Relaxed structures from a DFT study of the reaction MoF6 → MoF5* + F* (dissociative adsorption) on bare Cu(111)

They can include metastable forms and reference structures, such as a clean host or a free molecule. Learned potentials proposed many of the starting structures, and made any amorphous part.

A slab (Cu64F6Mo, net moment 1.5 μB), relaxed in r2SCAN+rVV10 with the first 32 atoms held:
71
Lattice="10.07 0 0 -5.035 8.7209 0 0 0 22.5" pbc="T T F"
Cu 0 1.454 6
Cu 2.518 1.454 6
Cu 5.035 1.454 6
Cu 7.553 1.454 6
Cu -1.259 3.634 6
Cu 1.259 3.634 6
Cu 3.776 3.634 6
Cu 6.294 3.634 6
Cu -2.517 5.814 6
Cu 0 5.814 6
Cu 2.517 5.814 6
Cu 5.035 5.814 6
Cu -3.776 7.994 6
Cu -1.259 7.994 6
Cu 1.259 7.994 6
Cu 3.776 7.994 6
Cu 1.259 0.727 8.056
Cu 3.776 0.727 8.056
Cu 6.294 0.727 8.056
Cu 8.811 0.727 8.056
Cu 0 2.907 8.056
Cu 2.517 2.907 8.056
Cu 5.035 2.907 8.056
Cu 7.552 2.907 8.056
Cu -1.259 5.087 8.056
Cu 1.259 5.087 8.056
Cu 3.776 5.087 8.056
Cu 6.294 5.087 8.056
Cu -2.518 7.267 8.056
Cu 0 7.267 8.056
Cu 2.518 7.267 8.056
Cu 5.035 7.267 8.056
Cu 2.515 0.001 10.091
Cu 5.026 0.02 10.128
Cu 7.548 0.012 10.112
Cu 6.291 2.149 10.07
Cu 1.262 2.183 10.088
Cu 3.793 2.187 10.146
Cu 8.799 2.187 10.114
Cu -2.492 4.378 10.07
Cu -0.012 4.359 10.112
Cu 2.516 4.36 10.107
Cu 4.992 4.385 10.065
Cu -1.281 6.538 10.127
Cu 1.246 6.548 10.078
Cu 3.776 6.543 10.107
Cu 6.296 6.523 10.146
Cu 5.035 8.717 10.088
Cu 6.252 3.658 11.895
Cu 0.025 1.439 12.11
Cu 2.501 1.442 12.124
Cu 1.251 3.63 12.116
Cu 0.01 5.825 12.126
Cu 2.48 5.835 12.111
Cu -3.775 8.014 12.124
Cu -1.268 7.999 12.131
Cu 1.254 7.98 12.126
Cu 3.776 8.002 12.116
Cu 7.566 1.41 12.163
Cu -1.214 3.644 12.163
Cu 3.732 3.646 12.191
Cu 5.002 5.846 12.19
Cu 5.036 1.437 12.254
Cu -2.503 5.822 12.253
F 7.662 2.844 13.723
F 5.473 1.904 14.213
F -2.689 5.209 14.213
F 3.9 3.676 14.303
F 5.06 5.685 14.305
Mo 5.843 3.894 14.355
F 6.601 3.453 15.99

A slab (Cu64F6Mo, net moment 1.9 μB), relaxed in r2SCAN+rVV10 with the first 32 atoms held:
71
Lattice="10.07 0 0 -5.035 8.7209 0 0 0 22.5" pbc="T T F"
Cu 0 1.454 6
Cu 2.518 1.454 6
Cu 5.035 1.454 6
Cu 7.553 1.454 6
Cu -1.259 3.634 6
Cu 1.259 3.634 6
Cu 3.776 3.634 6
Cu 6.294 3.634 6
Cu -2.517 5.814 6
Cu 0 5.814 6
Cu 2.517 5.814 6
Cu 5.035 5.814 6
Cu -3.776 7.994 6
Cu -1.259 7.994 6
Cu 1.259 7.994 6
Cu 3.776 7.994 6
Cu 1.259 0.727 8.056
Cu 3.776 0.727 8.056
Cu 6.294 0.727 8.056
Cu 8.811 0.727 8.056
Cu 0 2.907 8.056
Cu 2.517 2.907 8.056
Cu 5.035 2.907 8.056
Cu 7.552 2.907 8.056
Cu -1.259 5.087 8.056
Cu 1.259 5.087 8.056
Cu 3.776 5.087 8.056
Cu 6.294 5.087 8.056
Cu -2.518 7.267 8.056
Cu 0 7.267 8.056
Cu 2.518 7.267 8.056
Cu 5.035 7.267 8.056
Cu 0 0.011 10.107
Cu 2.519 -0.001 10.083
Cu 5.025 0.02 10.121
Cu 7.545 0.011 10.103
Cu 1.249 2.175 10.107
Cu 3.792 2.185 10.13
Cu 6.299 2.159 10.089
Cu 8.806 2.183 10.114
Cu -2.496 4.367 10.089
Cu -0.013 4.361 10.102
Cu 2.518 4.357 10.095
Cu 5.004 4.378 10.083
Cu -1.282 6.539 10.121
Cu 1.248 6.547 10.072
Cu 3.779 6.542 10.094
Cu 6.297 6.525 10.13
Cu 6.262 3.653 11.972
Cu 2.515 1.439 12.113
Cu 1.268 3.649 12.094
Cu 0.011 5.83 12.115
Cu 2.481 5.835 12.1
Cu -3.764 8.004 12.113
Cu -1.265 7.998 12.13
Cu 1.251 7.976 12.115
Cu 3.768 7.978 12.094
Cu 0.046 1.427 12.183
Cu 5.035 1.437 12.235
Cu 7.533 1.416 12.154
Cu 3.741 3.641 12.175
Cu -1.236 3.669 12.153
Cu -2.504 5.822 12.237
Cu 5.011 5.841 12.174
F 8.795 2.192 13.565
F 5.686 2 14.137
F -2.666 4.992 14.145
F 3.733 3.677 14.318
F 4.972 5.834 14.32
Mo 5.643 4.015 14.422
F 6.492 3.518 15.985

A slab (Cu64F6Mo), relaxed in r2SCAN+rVV10 with the first 32 atoms held:
71
Lattice="10.07 0 0 -5.035 8.7209 0 0 0 22.5" pbc="T T F"
Cu 0 1.454 6
Cu 2.518 1.454 6
Cu 5.035 1.454 6
Cu 7.553 1.454 6
Cu -1.259 3.634 6
Cu 1.259 3.634 6
Cu 3.776 3.634 6
Cu 6.294 3.634 6
Cu -2.517 5.814 6
Cu 0 5.814 6
Cu 2.517 5.814 6
Cu 5.035 5.814 6
Cu -3.776 7.994 6
Cu -1.259 7.994 6
Cu 1.259 7.994 6
Cu 3.776 7.994 6
Cu 1.259 0.727 8.056
Cu 3.776 0.727 8.056
Cu 6.294 0.727 8.056
Cu 8.811 0.727 8.056
Cu 0 2.907 8.056
Cu 2.517 2.907 8.056
Cu 5.035 2.907 8.056
Cu 7.552 2.907 8.056
Cu -1.259 5.087 8.056
Cu 1.259 5.087 8.056
Cu 3.776 5.087 8.056
Cu 6.294 5.087 8.056
Cu -2.518 7.267 8.056
Cu 0 7.267 8.056
Cu 2.518 7.267 8.056
Cu 5.035 7.267 8.056
Cu 2.512 0.003 10.091
Cu 5.031 0.003 10.085
Cu 7.543 0.003 10.085
Cu 10.062 0.003 10.091
Cu 1.252 2.184 10.096
Cu 3.771 2.184 10.091
Cu 6.287 2.194 10.109
Cu 8.804 2.183 10.09
Cu -0.007 4.366 10.09
Cu 2.511 4.366 10.091
Cu 5.036 4.369 10.132
Cu 7.538 4.369 10.132
Cu -1.274 6.539 10.109
Cu 1.252 6.547 10.085
Cu 3.778 6.54 10.108
Cu 6.287 6.535 10.132
Cu 5.016 1.441 12.116
Cu 7.555 1.441 12.117
Cu -0.006 1.46 12.133
Cu 2.506 1.46 12.133
Cu -1.239 3.622 12.11
Cu 1.25 3.636 12.133
Cu 3.739 3.623 12.11
Cu 0.012 5.818 12.117
Cu 2.489 5.818 12.117
Cu -3.785 8.032 12.11
Cu -1.258 8.017 12.116
Cu 1.251 7.999 12.124
Cu 3.758 8.017 12.117
Cu 6.285 3.609 12.179
Cu -2.5 5.833 12.178
Cu 5 5.834 12.179
F 6.287 3.593 14.3
F -2.48 5.841 14.298
F 4.989 5.845 14.299
Mo 6.289 5.094 15.518
F -2.437 4.314 16.5
F 4.942 4.319 16.498
F -3.778 6.652 16.493

A slab (Cu64F6Mo, net moment 1.1 μB), relaxed in r2SCAN+rVV10 with the first 32 atoms held:
71
Lattice="10.07 0 0 -5.035 8.7209 0 0 0 22.5" pbc="T T F"
Cu 0 1.454 6
Cu 2.518 1.454 6
Cu 5.035 1.454 6
Cu 7.553 1.454 6
Cu -1.259 3.634 6
Cu 1.259 3.634 6
Cu 3.776 3.634 6
Cu 6.294 3.634 6
Cu -2.517 5.814 6
Cu 0 5.814 6
Cu 2.517 5.814 6
Cu 5.035 5.814 6
Cu -3.776 7.994 6
Cu -1.259 7.994 6
Cu 1.259 7.994 6
Cu 3.776 7.994 6
Cu 1.259 0.727 8.056
Cu 3.776 0.727 8.056
Cu 6.294 0.727 8.056
Cu 8.811 0.727 8.056
Cu 0 2.907 8.056
Cu 2.517 2.907 8.056
Cu 5.035 2.907 8.056
Cu 7.552 2.907 8.056
Cu -1.259 5.087 8.056
Cu 1.259 5.087 8.056
Cu 3.776 5.087 8.056
Cu 6.294 5.087 8.056
Cu -2.518 7.267 8.056
Cu 0 7.267 8.056
Cu 2.518 7.267 8.056
Cu 5.035 7.267 8.056
Cu 2.512 0.003 10.091
Cu 5.031 0.003 10.085
Cu 7.543 0.003 10.085
Cu 10.062 0.003 10.09
Cu 1.252 2.184 10.095
Cu 3.772 2.184 10.091
Cu 6.288 2.196 10.11
Cu 8.803 2.185 10.091
Cu -0.007 4.366 10.091
Cu 2.512 4.366 10.091
Cu 5.038 4.37 10.135
Cu 7.536 4.37 10.134
Cu -1.275 6.538 10.11
Cu 1.252 6.547 10.085
Cu 3.78 6.538 10.11
Cu 6.287 6.534 10.134
Cu 5.015 1.439 12.115
Cu 7.557 1.439 12.115
Cu -0.006 1.46 12.133
Cu 2.506 1.461 12.132
Cu -1.235 3.621 12.11
Cu 1.251 3.636 12.133
Cu 3.736 3.622 12.11
Cu 0.014 5.818 12.117
Cu 2.488 5.818 12.118
Cu -3.785 8.037 12.107
Cu -1.256 8.018 12.114
Cu 1.251 7.999 12.123
Cu 3.757 8.018 12.115
Cu 6.286 3.606 12.181
Cu -2.497 5.834 12.181
Cu 4.997 5.835 12.181
F 6.289 3.545 14.222
F -2.522 5.893 14.25
F 5.026 5.89 14.25
Mo 6.288 5.061 15.502
F -2.311 4.34 16.315
F 4.818 4.337 16.315
F 6.288 6.517 16.655

A slab (Cu64F6Mo), relaxed in r2SCAN+rVV10 with the first 32 atoms held:
71
Lattice="10.07 0 0 -5.035 8.7209 0 0 0 22.5" pbc="T T F"
Cu 0 1.454 6
Cu 2.518 1.454 6
Cu 5.035 1.454 6
Cu 7.552 1.454 6
Cu -1.259 3.634 6
Cu 1.259 3.634 6
Cu 3.776 3.634 6
Cu 6.294 3.634 6
Cu -2.518 5.814 6
Cu 0 5.814 6
Cu 2.518 5.814 6
Cu 5.035 5.814 6
Cu -3.776 7.994 6
Cu -1.259 7.994 6
Cu 1.259 7.994 6
Cu 3.776 7.994 6
Cu 1.259 0.727 8.056
Cu 3.776 0.727 8.056
Cu 6.294 0.727 8.056
Cu 8.811 0.727 8.056
Cu 0 2.907 8.056
Cu 2.518 2.907 8.056
Cu 5.035 2.907 8.056
Cu 7.552 2.907 8.056
Cu -1.259 5.087 8.056
Cu 1.259 5.087 8.056
Cu 3.776 5.087 8.056
Cu 6.294 5.087 8.056
Cu -2.518 7.267 8.056
Cu 0 7.267 8.056
Cu 2.518 7.267 8.056
Cu 5.035 7.267 8.056
Cu 2.514 0.002 10.087
Cu 5.028 0.003 10.088
Cu 7.542 0.002 10.088
Cu 10.063 0.003 10.095
Cu 1.252 2.185 10.095
Cu 3.77 2.194 10.11
Cu 6.287 2.194 10.11
Cu 8.804 2.184 10.095
Cu -0.007 4.368 10.087
Cu 2.52 4.36 10.11
Cu 7.536 4.359 10.11
Cu -1.265 6.545 10.087
Cu 1.251 6.545 10.088
Cu 3.778 6.539 10.111
Cu 6.278 6.539 10.11
Cu 5.028 4.364 10.155
Cu 2.496 1.441 12.118
Cu 5.027 1.43 12.11
Cu 7.556 1.441 12.12
Cu -0.009 1.458 12.133
Cu -1.246 3.637 12.119
Cu 1.228 3.637 12.119
Cu -2.502 5.833 12.109
Cu -0.009 5.822 12.128
Cu 2.484 5.834 12.111
Cu -3.777 8.018 12.118
Cu -1.265 7.998 12.128
Cu 1.248 7.998 12.129
Cu 3.759 8.018 12.12
Cu 3.739 3.623 12.179
Cu 6.314 3.622 12.18
Cu 5.026 5.852 12.18
F 3.717 3.61 14.293
F 6.32 3.617 14.305
F 5.031 5.857 14.307
Mo 5.013 4.355 15.521
F 5.013 2.789 16.482
F 3.661 5.144 16.484
F 6.342 5.12 16.536

A slab (Cu64F6Mo, net moment 1.1 μB), relaxed in r2SCAN+rVV10 with the first 32 atoms held:
71
Lattice="10.07 0 0 -5.035 8.7209 0 0 0 22.5" pbc="T T F"
Cu 0 1.454 6
Cu 2.518 1.454 6
Cu 5.035 1.454 6
Cu 7.552 1.454 6
Cu -1.259 3.634 6
Cu 1.259 3.634 6
Cu 3.776 3.634 6
Cu 6.294 3.634 6
Cu -2.518 5.814 6
Cu 0 5.814 6
Cu 2.518 5.814 6
Cu 5.035 5.814 6
Cu -3.776 7.994 6
Cu -1.259 7.994 6
Cu 1.259 7.994 6
Cu 3.776 7.994 6
Cu 1.259 0.727 8.056
Cu 3.776 0.727 8.056
Cu 6.294 0.727 8.056
Cu 8.811 0.727 8.056
Cu 0 2.907 8.056
Cu 2.518 2.907 8.056
Cu 5.035 2.907 8.056
Cu 7.552 2.907 8.056
Cu -1.259 5.087 8.056
Cu 1.259 5.087 8.056
Cu 3.776 5.087 8.056
Cu 6.294 5.087 8.056
Cu -2.518 7.267 8.056
Cu 0 7.267 8.056
Cu 2.518 7.267 8.056
Cu 5.035 7.267 8.056
Cu 2.514 0.002 10.087
Cu 5.029 0.003 10.087
Cu 7.543 0.002 10.087
Cu 10.063 0.003 10.095
Cu 1.253 2.185 10.095
Cu 3.771 2.196 10.111
Cu 6.286 2.196 10.111
Cu 8.804 2.185 10.094
Cu -0.007 4.368 10.087
Cu 2.522 4.359 10.112
Cu 7.535 4.359 10.111
Cu -1.265 6.544 10.087
Cu 1.252 6.544 10.087
Cu 3.78 6.538 10.112
Cu 6.277 6.537 10.112
Cu 5.029 4.365 10.158
Cu 2.495 1.44 12.117
Cu 5.027 1.425 12.107
Cu 7.559 1.439 12.118
Cu -0.008 1.459 12.132
Cu -1.244 3.636 12.119
Cu 1.228 3.637 12.119
Cu -2.498 5.833 12.109
Cu -0.008 5.822 12.128
Cu 2.481 5.834 12.11
Cu -3.774 8.021 12.117
Cu -1.264 7.997 12.127
Cu 1.248 7.997 12.128
Cu 3.757 8.021 12.118
Cu 3.735 3.622 12.18
Cu 6.318 3.621 12.18
Cu 5.026 5.855 12.184
F 3.763 3.574 14.248
F 6.289 3.569 14.247
F 5.03 5.914 14.228
Mo 5.028 4.394 15.502
F 3.562 5.118 16.322
F 6.499 5.112 16.318
F 5.026 2.924 16.637

A slab (Cu64F6Mo), relaxed in r2SCAN+rVV10 with the first 32 atoms held:
71
Lattice="10.07 0 0 -5.035 8.7209 0 0 0 22.5" pbc="T T F"
Cu 0 1.454 6
Cu 2.518 1.454 6
Cu 5.035 1.454 6
Cu 7.553 1.454 6
Cu -1.259 3.634 6
Cu 1.259 3.634 6
Cu 3.776 3.634 6
Cu 6.294 3.634 6
Cu -2.517 5.814 6
Cu 0 5.814 6
Cu 2.517 5.814 6
Cu 5.035 5.814 6
Cu -3.776 7.994 6
Cu -1.259 7.994 6
Cu 1.259 7.994 6
Cu 3.776 7.994 6
Cu 1.259 0.727 8.056
Cu 3.776 0.727 8.056
Cu 6.294 0.727 8.056
Cu 8.811 0.727 8.056
Cu 0 2.907 8.056
Cu 2.517 2.907 8.056
Cu 5.035 2.907 8.056
Cu 7.552 2.907 8.056
Cu -1.259 5.087 8.056
Cu 1.259 5.087 8.056
Cu 3.776 5.087 8.056
Cu 6.294 5.087 8.056
Cu -2.518 7.267 8.056
Cu 0 7.267 8.056
Cu 2.518 7.267 8.056
Cu 5.035 7.267 8.056
Cu -0.004 0.014 10.105
Cu 2.515 0.016 10.119
Cu 5.028 0.009 10.105
Cu 7.548 0.014 10.102
Cu -1.261 2.185 10.108
Cu 1.26 2.176 10.133
Cu 3.774 2.168 10.096
Cu 6.293 2.182 10.132
Cu -0.017 4.359 10.101
Cu 2.513 4.362 10.063
Cu 5.046 4.369 10.094
Cu 7.553 4.353 10.122
Cu -1.266 6.548 10.08
Cu 1.253 6.542 10.077
Cu 3.781 6.528 10.105
Cu 6.277 6.535 10.112
Cu 3.751 3.651 12.041
Cu 1.262 3.678 12.093
Cu -2.511 5.841 12.115
Cu -0.008 5.834 12.121
Cu 2.484 5.822 12.108
Cu -3.778 7.987 12.127
Cu -1.266 7.977 12.121
Cu 1.253 7.972 12.11
Cu 3.767 7.967 12.103
Cu 0.027 1.421 12.165
Cu 2.508 1.44 12.206
Cu 5.031 1.425 12.167
Cu 7.537 1.406 12.155
Cu -1.246 3.689 12.169
Cu 6.288 3.657 12.151
Cu 5.026 5.839 12.21
F 8.806 2.183 13.563
F 2.746 2.198 14.21
F 6.283 3.581 14.3
F 4.515 5.257 14.269
F 5.09 1.513 14.36
Mo 4.386 3.298 14.411
F 3.476 3.769 15.932

A slab (Cu64F6Mo, net moment 1.8 μB), relaxed in r2SCAN+rVV10 with the first 32 atoms held:
71
Lattice="10.07 0 0 -5.035 8.7209 0 0 0 22.5" pbc="T T F"
Cu 0 1.454 6
Cu 2.518 1.454 6
Cu 5.035 1.454 6
Cu 7.553 1.454 6
Cu -1.259 3.634 6
Cu 1.259 3.634 6
Cu 3.776 3.634 6
Cu 6.294 3.634 6
Cu -2.517 5.814 6
Cu 0 5.814 6
Cu 2.517 5.814 6
Cu 5.035 5.814 6
Cu -3.776 7.994 6
Cu -1.259 7.994 6
Cu 1.259 7.994 6
Cu 3.776 7.994 6
Cu 1.259 0.727 8.056
Cu 3.776 0.727 8.056
Cu 6.294 0.727 8.056
Cu 8.811 0.727 8.056
Cu 0 2.907 8.056
Cu 2.517 2.907 8.056
Cu 5.035 2.907 8.056
Cu 7.552 2.907 8.056
Cu -1.259 5.087 8.056
Cu 1.259 5.087 8.056
Cu 3.776 5.087 8.056
Cu 6.294 5.087 8.056
Cu -2.518 7.267 8.056
Cu 0 7.267 8.056
Cu 2.518 7.267 8.056
Cu 5.035 7.267 8.056
Cu -0.003 0.014 10.104
Cu 2.514 0.019 10.127
Cu 5.029 0.009 10.106
Cu 7.548 0.015 10.102
Cu -1.261 2.185 10.108
Cu 1.261 2.175 10.135
Cu 3.773 2.157 10.085
Cu 6.293 2.182 10.135
Cu -0.018 4.358 10.102
Cu 2.504 4.368 10.051
Cu 5.057 4.374 10.086
Cu 7.554 4.353 10.123
Cu -1.267 6.549 10.08
Cu 1.253 6.544 10.077
Cu 3.783 6.528 10.108
Cu 6.273 6.534 10.121
Cu 3.755 3.647 11.977
Cu 1.264 3.68 12.096
Cu -2.508 5.842 12.117
Cu -0.007 5.835 12.122
Cu 2.483 5.823 12.109
Cu -3.777 7.988 12.127
Cu -1.266 7.976 12.122
Cu 1.255 7.972 12.107
Cu 3.768 7.97 12.1
Cu 0.027 1.42 12.162
Cu 2.511 1.448 12.232
Cu 5.031 1.423 12.169
Cu 7.54 1.405 12.158
Cu -1.242 3.69 12.169
Cu 6.292 3.659 12.157
Cu 5.024 5.834 12.236
F -1.258 2.186 13.557
F 2.652 2.228 14.147
F 4.432 5.317 14.16
F 5.073 1.48 14.298
F 6.292 3.604 14.258
Mo 4.377 3.293 14.392
F 3.432 3.831 15.886

A slab (Cu64F6Mo), relaxed in r2SCAN+rVV10 with the first 32 atoms held:
71
Lattice="10.07 0 0 -5.035 8.7209 0 0 0 22.5" pbc="T T F"
Cu 0 1.454 6
Cu 2.518 1.454 6
Cu 5.035 1.454 6
Cu 7.553 1.454 6
Cu -1.259 3.634 6
Cu 1.259 3.634 6
Cu 3.776 3.634 6
Cu 6.294 3.634 6
Cu -2.517 5.814 6
Cu 0 5.814 6
Cu 2.517 5.814 6
Cu 5.035 5.814 6
Cu -3.776 7.994 6
Cu -1.259 7.994 6
Cu 1.259 7.994 6
Cu 3.776 7.994 6
Cu 1.259 0.727 8.056
Cu 3.776 0.727 8.056
Cu 6.294 0.727 8.056
Cu 8.811 0.727 8.056
Cu 0 2.907 8.056
Cu 2.517 2.907 8.056
Cu 5.035 2.907 8.056
Cu 7.552 2.907 8.056
Cu -1.259 5.087 8.056
Cu 1.259 5.087 8.056
Cu 3.776 5.087 8.056
Cu 6.294 5.087 8.056
Cu -2.518 7.267 8.056
Cu 0 7.267 8.056
Cu 2.518 7.267 8.056
Cu 5.035 7.267 8.056
Cu -0.004 0.02 10.114
Cu 2.51 0.018 10.118
Cu 5.03 0.01 10.106
Cu -1.252 2.188 10.103
Cu 1.264 2.186 10.14
Cu 3.771 2.168 10.099
Cu 6.279 2.189 10.11
Cu -0.003 4.357 10.102
Cu 2.497 4.357 10.091
Cu 5.043 4.373 10.093
Cu 7.556 4.352 10.124
Cu -1.269 6.545 10.076
Cu 1.254 6.542 10.078
Cu 3.784 6.528 10.106
Cu 6.273 6.535 10.109
Cu 2.514 8.717 10.08
Cu 3.768 3.649 12.046
Cu 7.551 1.419 12.079
Cu -2.52 5.843 12.113
Cu 2.494 5.84 12.105
Cu -0.012 5.855 12.097
Cu -3.782 7.979 12.129
Cu -1.265 7.976 12.119
Cu 1.262 7.983 12.115
Cu 3.76 7.986 12.118
Cu -0.01 1.38 12.174
Cu 2.524 1.422 12.197
Cu 5.048 1.425 12.169
Cu 6.297 3.638 12.16
Cu -1.31 3.675 12.15
Cu 1.296 3.699 12.164
Cu 5.025 5.836 12.215
F -0.018 2.91 13.518
F 2.764 2.15 14.174
F 6.288 3.561 14.341
F 4.514 5.234 14.275
F 5.105 1.492 14.364
Mo 4.391 3.273 14.408
F 3.445 3.729 15.911

A slab (Cu64F6Mo, net moment 1.7 μB), relaxed in r2SCAN+rVV10 with the first 32 atoms held:
71
Lattice="10.07 0 0 -5.035 8.7209 0 0 0 22.5" pbc="T T F"
Cu 0 1.454 6
Cu 2.518 1.454 6
Cu 5.035 1.454 6
Cu 7.553 1.454 6
Cu -1.259 3.634 6
Cu 1.259 3.634 6
Cu 3.776 3.634 6
Cu 6.294 3.634 6
Cu -2.517 5.814 6
Cu 0 5.814 6
Cu 2.517 5.814 6
Cu 5.035 5.814 6
Cu -3.776 7.994 6
Cu -1.259 7.994 6
Cu 1.259 7.994 6
Cu 3.776 7.994 6
Cu 1.259 0.727 8.056
Cu 3.776 0.727 8.056
Cu 6.294 0.727 8.056
Cu 8.811 0.727 8.056
Cu 0 2.907 8.056
Cu 2.517 2.907 8.056
Cu 5.035 2.907 8.056
Cu 7.552 2.907 8.056
Cu -1.259 5.087 8.056
Cu 1.259 5.087 8.056
Cu 3.776 5.087 8.056
Cu 6.294 5.087 8.056
Cu -2.518 7.267 8.056
Cu 0 7.267 8.056
Cu 2.518 7.267 8.056
Cu 5.035 7.267 8.056
Cu -0.004 0.021 10.114
Cu 2.509 0.021 10.125
Cu 5.031 0.008 10.107
Cu -1.253 2.189 10.103
Cu 1.264 2.184 10.143
Cu 3.771 2.157 10.09
Cu 6.281 2.189 10.111
Cu -2.514 4.353 10.123
Cu -0.004 4.357 10.101
Cu 2.489 4.361 10.081
Cu 5.052 4.378 10.086
Cu -1.27 6.546 10.076
Cu 1.254 6.543 10.079
Cu 3.786 6.528 10.109
Cu 6.269 6.536 10.117
Cu 2.515 8.718 10.08
Cu 3.767 3.646 11.99
Cu 7.554 1.416 12.078
Cu -1.311 3.679 12.145
Cu -2.519 5.847 12.113
Cu 2.492 5.838 12.107
Cu -0.012 5.857 12.099
Cu -3.782 7.982 12.129
Cu -1.267 7.976 12.119
Cu 1.264 7.981 12.113
Cu 3.762 7.987 12.116
Cu -0.011 1.381 12.176
Cu 2.528 1.431 12.222
Cu 5.049 1.421 12.168
Cu 6.299 3.64 12.161
Cu 1.296 3.699 12.166
Cu 5.022 5.83 12.242
F -0.033 2.918 13.51
F 2.723 2.159 14.136
F 4.474 5.284 14.178
F 5.134 1.457 14.3
F 6.332 3.579 14.289
Mo 4.416 3.262 14.392
F 3.444 3.784 15.874

A slab (Cu64F6Mo), relaxed in r2SCAN+rVV10 with the first 32 atoms held:
71
Lattice="10.07 0 0 -5.035 8.7209 0 0 0 22.5" pbc="T T F"
Cu 0 1.454 6
Cu 2.518 1.454 6
Cu 5.035 1.454 6
Cu 7.553 1.454 6
Cu -1.259 3.634 6
Cu 1.259 3.634 6
Cu 3.776 3.634 6
Cu 6.294 3.634 6
Cu -2.517 5.814 6
Cu 0 5.814 6
Cu 2.517 5.814 6
Cu 5.035 5.814 6
Cu -3.776 7.994 6
Cu -1.259 7.994 6
Cu 1.259 7.994 6
Cu 3.776 7.994 6
Cu 1.259 0.727 8.056
Cu 3.776 0.727 8.056
Cu 6.294 0.727 8.056
Cu 8.811 0.727 8.056
Cu 0 2.907 8.056
Cu 2.517 2.907 8.056
Cu 5.035 2.907 8.056
Cu 7.552 2.907 8.056
Cu -1.259 5.087 8.056
Cu 1.259 5.087 8.056
Cu 3.776 5.087 8.056
Cu 6.294 5.087 8.056
Cu -2.518 7.267 8.056
Cu 0 7.267 8.056
Cu 2.518 7.267 8.056
Cu 5.035 7.267 8.056
Cu 2.514 0.002 10.093
Cu 7.55 0.016 10.12
Cu 1.256 2.188 10.087
Cu 3.772 2.198 10.11
Cu 6.295 2.183 10.105
Cu 8.799 2.19 10.114
Cu 5.038 4.345 10.099
Cu -2.525 4.373 10.131
Cu -0.018 4.355 10.113
Cu 2.529 4.372 10.123
Cu -3.773 6.542 10.089
Cu -1.277 6.534 10.118
Cu 1.264 6.535 10.101
Cu 3.762 6.545 10.073
Cu -0.004 8.716 10.078
Cu 5.029 8.719 10.089
Cu 5.002 5.827 12.048
Cu 5.008 1.417 12.095
Cu 0.02 1.451 12.107
Cu 2.504 1.452 12.126
Cu 1.257 3.635 12.117
Cu 6.236 3.644 12.122
Cu 0.008 5.831 12.125
Cu -3.786 8.026 12.118
Cu -1.259 8.008 12.122
Cu 1.241 7.99 12.121
Cu 3.787 7.991 12.127
Cu 7.552 1.382 12.176
Cu 3.753 3.615 12.198
Cu -1.197 3.671 12.177
Cu 2.504 5.836 12.187
Cu -2.516 5.861 12.193
F 7.523 2.936 13.522
F -3.345 5.915 14.117
F 4.159 3.803 14.289
Mo 4.762 5.65 14.528
F 2.896 5.943 14.544
F 4.8 7.447 14.974
F 5.616 4.904 15.971

A slab (Cu64F6Mo, net moment 1.7 μB), relaxed in r2SCAN+rVV10 with the first 32 atoms held:
71
Lattice="10.07 0 0 -5.035 8.7209 0 0 0 22.5" pbc="T T F"
Cu 0 1.454 6
Cu 2.518 1.454 6
Cu 5.035 1.454 6
Cu 7.553 1.454 6
Cu -1.259 3.634 6
Cu 1.259 3.634 6
Cu 3.776 3.634 6
Cu 6.294 3.634 6
Cu -2.517 5.814 6
Cu 0 5.814 6
Cu 2.517 5.814 6
Cu 5.035 5.814 6
Cu -3.776 7.994 6
Cu -1.259 7.994 6
Cu 1.259 7.994 6
Cu 3.776 7.994 6
Cu 1.259 0.727 8.056
Cu 3.776 0.727 8.056
Cu 6.294 0.727 8.056
Cu 8.811 0.727 8.056
Cu 0 2.907 8.056
Cu 2.517 2.907 8.056
Cu 5.035 2.907 8.056
Cu 7.552 2.907 8.056
Cu -1.259 5.087 8.056
Cu 1.259 5.087 8.056
Cu 3.776 5.087 8.056
Cu 6.294 5.087 8.056
Cu -2.518 7.267 8.056
Cu 0 7.267 8.056
Cu 2.518 7.267 8.056
Cu 5.035 7.267 8.056
Cu 2.519 0.009 10.085
Cu 7.558 0.011 10.139
Cu 1.257 2.187 10.082
Cu 3.774 2.198 10.109
Cu 6.298 2.179 10.101
Cu 8.799 2.191 10.111
Cu 5.043 4.338 10.091
Cu -2.524 4.372 10.132
Cu -0.016 4.355 10.114
Cu 2.527 4.371 10.119
Cu -3.768 6.547 10.077
Cu -1.279 6.536 10.118
Cu 1.258 6.533 10.099
Cu 3.751 6.556 10.083
Cu -0.002 8.717 10.077
Cu 5.022 8.717 10.099
Cu 5.005 5.822 11.997
Cu 5.006 1.42 12.096
Cu 0.025 1.46 12.097
Cu 2.512 1.462 12.124
Cu 1.256 3.628 12.111
Cu 6.243 3.632 12.126
Cu -0.011 5.831 12.119
Cu -3.758 8.037 12.092
Cu -1.261 8.007 12.125
Cu 1.23 7.99 12.115
Cu 7.548 1.385 12.172
Cu 3.766 3.625 12.2
Cu -1.202 3.673 12.178
Cu 2.49 5.822 12.18
Cu -2.534 5.86 12.202
Cu 3.795 7.991 12.19
F 7.536 2.917 13.527
F 6.461 5.814 14.065
F 4.256 3.876 14.335
F 2.557 5.807 14.422
F 4.278 7.71 14.371
Mo 4.473 5.794 14.551
F 5.266 5.754 16.203
